Calculated properties

binary-encounter-Bethe (BEB) theory on G0W0 levels//ωB97X-D3(BJ) predicts that gaseous InCl3(PMe3) (name: trichloro(trimethylphosphine)indium) (remark: not checked against measurements) has an electron-impact TICS at 100 eV of 26.1 Å², an electron-impact TICS at 200 eV of 20.5 Å², an electron-impact TICS at 500 eV of 12.0 Å² and an electron-impact TICS at 1000 eV of 7.24 Å².

r2SCAN+rVV10 on rescaled rev-vdW-DF2 geometries gives one Mg atom filling a single Si vacancy 3.4 Å beneath the Si/Ti-terminated (210) facet of TiSi (lattice constants b < c < a) (remark: the same calculation in rev-vdW-DF2 missed its lab check on pure metals) an E_sub (Mg replacing Si, solid Mg and Si as references) of 2.97 eV and a seg. energy (ref. like site at depth 5.0 Å, negative favors this site) of 0.18 eV.

transition-state theory with Eckart tunneling on r2SCAN-D4//ωB97X-D3(BJ) gives the gas-phase abstraction Rh(MeCp)(chd) + OH → Rh(cyclo[CH2CHCHCHCHCH])(MeCp) + H2O (chd: 1,3-cyclohexadiene) (remark: not checked against measurements; in ωB97M-V at 300 °C it's limited by collisions, so only an upper bound; part of the path wasn't followed, so the barrier may be higher; overstated, as the saddle lies below the reactants) a log10 of the high-pressure-limit rate constant (cm³ molecule⁻¹ s⁻¹) at 100 °C of -9.3, a log10 of the high-pressure-limit rate constant (cm³ molecule⁻¹ s⁻¹) at 200 °C of -9.2, a log10 of the high-pressure-limit rate constant (cm³ molecule⁻¹ s⁻¹) at 300 °C of -9.2 and a log10 of the high-pressure-limit rate constant (cm³ molecule⁻¹ s⁻¹) at 400 °C of -9.1.

LC-ωPBE-D3(BJ)/SMD//B3LYP-D4 predicts that the aqueous cleavage of the Ga-O bond of Ga(OH)2(H2O)-OSi(OH)3 (a cluster model of a silicate of Ga) by F⁻ (3 further explicit waters, etchant at 1 mol/L, an alternative to the lowest path found, a path on which the metal first binds the new group) (remark: this method missed its lab check; the metal has fewer neighbors than in many solids, so may react far more easily than its film; the metal may hold too few waters; ωB97M-V's barriers on metals are below measured ones; forms with a further bridge, which can be much lower, were left out) has a ΔG‡(25 °C, largest rise from reactants or any earlier minimum) of 55.8 kJ/mol.

rev-vdW-DF2 predicts that an individual Os atom on an uncovered RuAl(110) substrate (remark: the same calculation in r2SCAN+rVV10 missed its lab check on metal adatoms) has an energy of adsorption from the free atom (negative for stable adsorption) of -6.486 eV.

r2SCAN with HSE06 band edges predicts that a Fe-on-Pb substitution in orthorhombic PbZrO3 (lattice site 4g, 4 bonds to O averaging 2.50 Å, μ = μ(pure element) for each exchanged species) (remark: not checked against measurements) has a midgap formation energy of 0.99 eV and a most stable charge state with the Fermi level at midgap of 0.00 e.

rev-vdW-DF2 gives AlH3F* + ZrF3* → ZrHF3* + AlH2F* on the Al-terminated D023 ZrAl3(110) surface (remark: this method missed its lab check) an activation energy Ea (reference: reactants adsorbed separately) of 0.30 eV.

transition-state theory with Eckart tunneling on r2SCAN-D4//ωB97X-D3(BJ) predicts that the gas-phase abstraction Cu(P(CH3)3)Cp + NH2 → Cu(P(CH2)(CH3)2)Cp + NH3 (remark: not checked against measurements; overstated, as the saddle lies below the reactants) has a log10 of the high-pressure-limit rate constant (cm³ molecule⁻¹ s⁻¹) at 100 °C of -9.9, a log10 of the high-pressure-limit rate constant (cm³ molecule⁻¹ s⁻¹) at 200 °C of -10.6, a log10 of the high-pressure-limit rate constant (cm³ molecule⁻¹ s⁻¹) at 300 °C of -11.1 and a log10 of the high-pressure-limit rate constant (cm³ molecule⁻¹ s⁻¹) at 400 °C of -11.4.

HSE06 on r2SCAN geometries predicts that an In atom (bonded to 5 O and 1 H; to 6 O without the defect; 2.02 Å from the defect) at an O vacancy holding two H (charge 0; as two H on metals; the missing O was bonded to 2 In, 1 Ga and 1 Zn; nearest metals In at 2.0 Å, In at 2.2 Å, Ga at 2.3 Å, Zn at 2.8 Å and Ga at 3.3 Å) in amorphous phase of In-Ga-Zn-O with 3:1:2 cation stoichiometry (remark: such values missed their lab check, which had only other elements; a learned potential made the glass; includes a lasting rearrangement of the glass; the sign means little, as η is near 1) has a ¹¹⁵In quadrupolar coupling constant C_Q of -193 MHz.

PBEsol at r2SCAN's lattice gives interstitial H in α-SnO (P4/nmm) (charge +1, C1 but nearly Cs symmetry, local vibrational mode: the 3rd highest of 3, a bend or wag of H across its bond to O) (remark: the structure may be metastable in r2SCAN) a harmonic wavenumber ν̃ of 774 1/cm.

r2SCAN predicts that the F-43m GaSb host with carbon incorporated at 1.56% of the gallium lattice positions (2.7×10²⁰ cm⁻³) (neutral dopants periodically arranged on sites of -43m symmetry, undoped lattice constants from r2SCAN+rVV10) (remark: not checked against measurements) has a mean nearest-neighbour distance of carbon of 2.341 Å, a C off-centering distance of 0.00 Å and a mean nearest-neighbour distance at the substitution site in the pristine host of 2.643 Å.

B3LYP-D4/C-PCM predicts that the oxidation of the Al–As bond in the AlAs cluster model Al(OH)2(H2O)-AsH2 by H2O2 in aqueous solution (stepwise oxidation mechanism, 3 additional explicit waters, etchant concentration 1 mol/L) (remark: this method missed its lab check; the metal has fewer neighbors than in many solids, so may react far more easily than its film; the metal may hold too few waters; ωB97M-V's barriers on metals are below measured ones) has a ΔG at 25 °C from the lower to the upper of the two points defining the ωB97M-V barrier of 44.4 kJ/mol.

PBEsol gives randomly placed Co atoms on Ti sites in TiSi2 (Fddd) (11.9 per 100 lattice sites, or 36% of the Ti sites) a root-mean-square displacement of atoms from their ideal lattice positions of 0.18 Å and a max. principal strain vs. ideal crystal of equal volume, any cell, ±2 % points of 2.2 %.

rev-vdW-DF2 predicts that the band of the bend of SiH bonded to three Si (the higher in wavenumber of 2 such; 2 modes per cell) at the reacting site after the step Ge2H6(g) → GeH3* + GeH3* (at two bonded surface atoms (bare Ge and bare Ge)) on otherwise H-terminated Si(110) (1.3 nm² supercell) (remark: not checked against measurements; the product may have lower forms) has an out-of-plane IR intensity per cell of 0.1 km/mol.

r2SCAN gives the Ge-Ta pair (Ge_Zr–Ta_Zr) in m-ZrO2 (charge +1, atom: Ta with 7 O at 1.94 to 2.28 Å, part of the defect) a QTAIM atomic charge of Ta in the ground state of 2.94 e.

ωB97M-V/C-PCM//B3LYP-D4 gives the aqueous cleavage of the Si-Sb bond of SiF3-SbH2 (a cluster model of antimony-doped silicon) by OH⁻ (3 further explicit waters, etchant at 1 mol/L, associative path) (remark: this method missed its lab check; in ωB97M-V/SMD it lies below a neighboring minimum, so is no barrier from that side) a relative Gibbs energy of the third transition state (hydrogen transfer, 25 °C, separated reactants = 0) of -69.6 kJ/mol.

r2SCAN gives an O atom (bonded to 3 In; 3.71 Å from the defect) at an O vacancy holding one H (charge -1; as H on metal; the missing O was bonded to 1 In, 1 Ga and 2 Zn; nearest metals Ga at 1.8 Å, Zn at 1.8 Å, In at 2.4 Å, Zn at 2.4 Å and Ga at 2.6 Å) in amorphous In-Ga-Zn oxide (In:Ga:Zn = 3:2:1) (remark: not checked against measurements; a learned potential made the glass; it may ionize in a larger cell; metals trap two of the electrons, and in HSE06 such forms are almost never as stable as charge +1; without the cell's charged background, about 0.2 eV higher per unit of positive charge; with the core hole its sign may differ) an initial-state chemical shift of the O 1s binding energy from its mean in the defect-free film of -0.04 eV and an initial-state oxygen 1s core-electron binding energy minus that of the same atom without the defect of 0.02 eV.

LAK with a full core hole on r2SCAN geometries gives an O atom (neighbours In at 2.08 Å (which has 6 O), In at 2.09 Å (6 O), In at 2.16 Å (6 O)) in amorphous phase of In-Ga-Zn-O with 2:1:1 cation stoichiometry (defect-free quenched configuration #8, spectral broadening 1 eV, measured ZnO peak used as the energy calibration standard) (remark: such values missed their lab check; a learned potential made the glass) an O K-edge absorption onset at a cross section of 0.25 Mb of 531.42 eV, an O K-edge XAS centroid (528–548 eV) of 538.07 eV, an oxygen K-edge absorption peak energy (1st of 2 peaks) of 533.2 eV and a position of the 2nd of 2 oxygen K-edge absorption peaks of 538.2 eV.

ωB97X-D3(BJ) predicts that the gas-phase protolysis Co(acac)2 + CH3OH → Co(CH3O)(acac) + Hacac (Hacac: acetylacetone (enol), acac: acetylacetonate) has an interatomic distance R(H-O) of the newly created bond in the second product of 1.01 Å and a Mayer bond index for the H-O bond formed in the second product of 0.86.

rev-vdW-DF2 on r2SCAN+rVV10 geometries predicts that the reaction Sn-O + H2 → Sn-H + H-O of one molecule with one Sn-O bond in SnO2 (amorphous) (single site chosen for a low-energy TS and product: bond length 1.93 Å, Sn under attack bound to 5 O, departing O bound to 2 Sn with a bond angle of 128°) (remark: not checked against measurements; a learned potential made the glass; the search is unsure in glasses with a metal) has a relative energy ΔE of the reactant complex (free gas + empty glass = 0) of 0.50 eV.

rev-vdW-DF2//r2SCAN+rVV10 predicts that the reaction Ta(NMe2)5 → Ta(NMe2)4* + NMe2* (dissociative adsorption) on clean (111) surface of Rh (surface cell area 0.99 nm²) (remark: r2SCAN+rVV10 missed its lab check on barriers; crowded by its periodic images; its electronic state is in doubt; r2SCAN+rVV10's magnetism here may be an artefact) has an activation energy from the adsorbed state of 0.08 eV, an ETS relative to separated reactants of -1.59 eV, an activation energy of the reverse reaction of 0.03 eV and an Ea,overall (largest energy increase from any state to a later one) of 0.08 eV.

PBEsol on HSE06 geometries gives Mg on Al's site next to Zn on Al's site in wurtzite AlN (P63mc) (charge +1, spin 3/2, about C1 symmetry, nucleus: Al with 4 N at 1.87 to 1.91 Å, 1.91 Å from the atom with the most spin, mean of 2 alike) (remark: the ground state is unsure; the isotropic part lacks core polarization) an isotropic ²⁷Al HFCC of -4.99 MHz and a ²⁷Al dipolar hyperfine coupling b (A∥ = a_iso + 2b) of 0.23 MHz.

r2SCAN+rVV10 predicts that a surface Al atom (bonded to 3 O, and to N of the adsorbate; 0.3 Å above the adsorbate-free surface's top heavy atom) beside intact adsorbed HNEtMe on clean α-Al2O3(0001) (θ = 0.73 nm⁻²) has a length of the Al–O bond of 1.72 Å and an Al–N(ads) bond length of 1.97 Å.

HSE06 ΔSCF on r2SCAN geometries predicts that an O atom (neighbours In at 2.13 Å (which has 4 O), In at 2.21 Å (5 O), In at 2.38 Å (6 O), In at 2.40 Å (5 O); 2.5 Å from the defect) at an O vacancy (charge +2; the missing O was bonded to 4 In; nearest metals In at 2.3 Å, In at 2.5 Å, In at 2.5 Å, In at 3.1 Å and In at 3.6 Å) in amorphous phase of In-Ga-Zn-O with 10:1:1 cation stoichiometry (remark: not checked against measurements; a learned potential made the glass; without the cell's charged background, about 0.2 eV higher per unit of positive charge) has an O 1s BE shift vs. mean O BE of the defect-free film of 0.43 eV.

rev-vdW-DF2 gives the band of the rock of CH3 bonded to three Mo (mixed with the symmetric Mo-C stretch of CH3 bonded to three Mo; the lower in wavenumber of 2 such; one mode per cell) at the reacting site after the step GaMe3 → GaMe2* + Me* on bare Mo(110) (1.1 nm² cell) (remark: such values missed their lab check in r2SCAN+rVV10; the product may have lower forms) a band position (harmonic approximation) of 346 1/cm.

optB86b-vdW on r2SCAN geometries gives vacancy-mediated Al diffusion in hexagonal VN (P-6m2) (Al substituting for N together with an N vacancy as the initial state, whose lowest-energy solute-vacancy complex places Al on an V site) (remark: not checked against measurements; a structure wasn't relaxed in its final electronic state; the host rearranges differently round the pair and the lone vacancy) a solute–vacancy binding energy (positive = attractive) of 0.77 eV.

r2SCAN predicts that fcc Cu with interstitial H at its Σ5 (210)[001] symmetric tilt grain boundary (0.14 nm² of boundary per H atom, tensile test along the boundary normal at T = 0 K, in-plane lattice constants held fixed, 30-site bicrystal, shortest in-plane dimension 3.6 Å, boundary separation 12 Å) (remark: not checked against measurements; usually a few % past an instability) has a theoretical tensile strength (peak normal stress) of 14.0 GPa.

PBEsol on rescaled r2SCAN geometries predicts that a substrate-free layer, 0.44 nm thick, parallel to the (10-10) plane of trigonal Pt2Al3 (P-3m1) (4 atomic layers, Al-terminated on both sides, T = 300 K, transport along [1-210]) (remark: not checked against measurements; very sensitive to the Fermi level) has a ballistic electrical conductance per unit width with a rigid -0.2 eV shift of the Fermi level of 1.71 G₀/nm, a ballistic electrical conductance per unit width with a rigid -0.1 eV shift of the Fermi level of 1.16 G₀/nm, a ballistic electrical conductance per unit width with a rigid +0.1 eV shift of the Fermi level of 4.11 G₀/nm and a ballistic electrical conductance per unit width with a rigid +0.2 eV shift of the Fermi level of 4.24 G₀/nm.

HSE06 predicts that Zr on Si's site next to a vacancy of Si in α-quartz SiO2 (P3221) (net spin 0 μB at charge -2 and 1 μB at charge -3, in a metastable form at charge -2) (remark: it has rearranged away from the named sites; the same atoms are lower as another defect; a lower electronic state was found; one charge is never the lowest (negative U); an unsure charge correction; such energies were too low in their lab check) has a vertical photoionization energy for electron emission from charge state -3 of 5.63 eV and a vertical emission energy for radiative hole capture at charge state -3 of 2.19 eV.

r2SCAN-D4//ωB97X-D3(BJ) predicts that the encounter complex of IrCl(CO)3 and HN(CH3)2 in the gas-phase protolysis yielding Ir(N(CH3)2)(CO)3 and HCl (singlet spin state) (remark: not checked against measurements) has a H(298 K) − ΣH(free reactants, 298 K) of -46.9 kJ/mol.

G0W0@ωB97X-D3(BJ)//ωB97X-D3(BJ) predicts that gaseous CuCp(PH3) (name: (cyclopentadienyl)(phosphine)copper) (remark: not checked against measurements) has a binding energy of the occupied level numbered 7 from the HOMO, degenerate sets counted once of 13.1 eV, a binding energy of the occupied level numbered 8 from the HOMO, degenerate sets counted once of 13.3 eV, a binding energy of the occupied level numbered 9 from the HOMO, degenerate sets counted once of 14.7 eV, a binding energy of the occupied level numbered 10 from the HOMO, degenerate sets counted once of 16.8 eV, a binding energy of the occupied level numbered 11 from the HOMO, degenerate sets counted once of 17.3 eV and a binding energy of the occupied level numbered 12 from the HOMO, degenerate sets counted once of 21.7 eV.

r2SCAN+rVV10 gives the etch step *PH2 + *PH → *P + PH3(g) (PH3 forming from PH2 and a neighbouring PH; once the site has reacted with 3 HCl) on adsorbate-free GaP(110) (1.25 nm² supercell) a dipole change Δμ per cell along the outward surface normal (TS minus starting surface) of -0.01 e Å.